Calculated properties

We ran PET-MAD-S 1.6 (machine-learned potential) on the (101) surface of tetragonal MgIn2Po4 in I-42m (film 17.1 angstroms in thickness) and found that its surface energy is 0.32 J/m2.
When the (110) surface of Sc2RuZn2 in I4/mmm (4.5 Å film) is calculated with PET-MAD-S 1.6 (machine-learned potential), the surface energy is 1.44 J/m2.
We ran GGA-PBEsol on the (111) surface of cubic RuIr3 in Pm-3m (film 6.6 angstroms in thickness) and found that its surface energy is 2.74 J/m2.
When the (010) surface of CaLaNiCu in Amm2 (3.9 Å film) is calculated with HSEsol (remark: doubtful: it includes the strain energy of another functional's geometry), the surface energy is 0.91 J/m2.
We ran HSE06 on the (10-10) surface of rhombohedral Zr3O in R-3c (film 4.8 angstroms in thickness) (remark: doubtful: it includes the strain energy of another functional's geometry) and found that its surface energy is 1.90 J/m2.
When the (11-20) surface of rhombohedral Cd5S4Se in R-3m (film 5.8 angstroms in thickness) is calculated with HSE06 (remark: doubtful: it includes the strain energy of another functional's geometry), the surface energy is 0.77 J/m2.
We ran GGA-PBEsol on the (010) surface of Ta4Pd in Fmmm (9.0 Å film) and found that its surface energy is 2.49 J/m2.
When the (110) surface of tetragonal V8Co in I4/mmm (film 6.2 angstroms in thickness) is calculated with MEAM (force field), the surface energy is 2.60 J/m2.
When the (001) surface of tetragonal Sc2IrO6 in P42/mnm (film 4.7 angstroms in thickness) is calculated with r²SCAN, the surface energy is 1.72 J/m2.
We ran r²SCAN+rVV10 on the (10-10) surface of trigonal TaCrN in P31m (film 4.4 angstroms in thickness) (remark: doubtful: it includes the strain energy of another functional's geometry) and found that its surface energy is 2.61 J/m2.
When the (100) surface of Cd4ZnS4Te in I-4m2 (6.2 Å film) is calculated with LDA (remark: doubtful: it includes the strain energy of another functional's geometry), the surface energy is 0.50 J/m2.
When the (100) surface of orthorhombic InGa4P4Sb in Imm2 (film 4.0 angstroms in thickness) is calculated with GGA-PBEsol, the surface energy is 0.56 J/m2.
When the (101) surface of tetragonal Hf5MoRu4 in P4/mmm (film 6.3 angstroms in thickness) is calculated with r²SCAN+SOC (remark: doubtful: it includes the strain energy of another functional's geometry), the surface energy is 2.90 J/m2.
When the (100) surface of orthorhombic WCo3 in Pmmn (film 4.0 angstroms in thickness) is calculated with MACE-MPA-0 (machine-learned potential), the surface energy is 2.54 J/m2.
We ran BLYP on the (100) surface of monoclinic InAlSe2 in C2/c (film 12.0 angstroms in thickness) (remark: doubtful: it includes the strain energy of another functional's geometry) and found that its surface energy is 0.08 J/m2.
We ran LDA on the (110) surface of TiNb in Pm-3m (4.6 Å film) (remark: doubtful: it includes the strain energy of another functional's geometry) and found that its surface energy is 2.22 J/m2.